CdPb3S3Se [Pmmm]
functional: r2SCAN meta-GGA
calculated energy band gap: 0.30 eV